Task: estimate the PBEsol ΔSCF on r2SCAN+rVV10 geometries result for a Cl atom (in Cl2Si; bonded to Si; one of 2 alike) of the adsorbed product of the step O-Si(nPr)Cl2* + H → O-SiCl2* + C3H8 (earlier: Si(nPr)Cl3 binds at O-H and loses Cl as HCl) on (101) surface of α-cristobalite SiO₂ with a single-silanol density of 4.9 nm⁻² (surface concentration Γ = 0.61 nm⁻²) (remark: not checked against measurements; the product may have lower forms).
Answer: core-level Cl 2p3/2 binding-energy shift (relative to Cl bonded to Si in gaseous Si(nPr)Cl3) -0.38 eV